Simulation summary

[DFT-r2SCAN] NiAl3 [Pnma]: a-axis thermal pressure coefficient at 300 K = 4.0 MPa/K, compressive thermal stress along b per unit temperature rise in a fixed cell at 300 K = 4.3 MPa/K, temperature derivative of thermal pressure in the c direction at 300 K = 4.1 MPa/K
[DFT-r2SCAN] LaYO3 [Ibca]: a-axis thermal pressure coefficient at 300 K = 2.8 MPa/K, compressive thermal stress along b per unit temperature rise in a fixed cell at 300 K = 3.0 MPa/K, temperature derivative of thermal pressure in the c direction at 300 K = 2.7 MPa/K
[DFT-r2SCAN] alpha-quartz GeO2: a-axis thermal pressure coefficient at 300 K = 1.1 MPa/K, compressive thermal stress along b per unit temperature rise in a fixed cell at 300 K = 1.1 MPa/K, temperature derivative of thermal pressure in the c direction at 300 K = 0.68 MPa/K
[DFT-r2SCAN] BaZn2(BO3)2 [P212121]: a-axis thermal pressure coefficient at 300 K = 1.9 MPa/K, compressive thermal stress along b per unit temperature rise in a fixed cell at 300 K = 1.5 MPa/K, temperature derivative of thermal pressure in the c direction at 300 K = 1.9 MPa/K